* ordered CuIn0.5Al0.5O2 (0 1 0) surface [#12], 6.1 Å film: RPBE E_vac − E_VBM 4.44 eV
* zinc-blende magnesium selenide (1 1 0) surface, 4.2 Å film: PBE+D3(BJ)+SOC E_vac − E_VBM 6.38 eV
* 3R-silver indium oxide (11-20) surface, 8.2 Å film: HSEsol E_vac − E_VBM 5.78 eV
* CuTe2Br (0 1 0) surface [#14], 7.2 Å film: GGA-PBE E_vac − E_VBM 5.40 eV
* ordered CdS0.5Se0.5 (1 1 0) surface [#123], 5.5 Å film: r²SCAN E_vac − E_VBM 5.52 eV
* Zn5S3Se2 [R3m], (11-20) surface, 7.6 Å film: GGA-PBE E_vac − E_VBM 5.88 eV
* 24H-cadmium iodide [#156], two-dimensional structure, 3 layers: r2SCAN+D3(BJ) E_vac − E_VBM 6.60 eV
* Pt3Se2S4, sheet: r²SCAN E_vac − E_VBM 6.38 eV